| compound | symmetry | functional | remark | ΔHf [eV per atom] |
|---|---|---|---|---|
| TbCo6Al6 | Immm | PBE | - | -0.4 |
| MgIn3 | Pm-3m | PET-OMat-S (machine-learned potential) | - | -0.1 |
| AgSn2As2 | R-3m | LDA | - | 0.0 |
| PbLaFe2O6 | R32 | SCAN | doubtful: it includes the strain energy of another functional's geometry | -2.1 |
| CrNbCSi | R3m | MACE-MPA-0 (machine-learned potential) | - | -0.3 |
| TaGe2Sb | P3m1 | r2SCAN+D3(BJ) | - | 0.4 |
| Ag3Cu2NiSb2 | Amm2 | PET-OMat-S (machine-learned potential) | doubtful: it relaxed to a cell whose proportions differ from the given one's by over 8% | 0.1 |
| HgBiO2 | C2/m | PBE+D3(BJ) | - | -0.8 |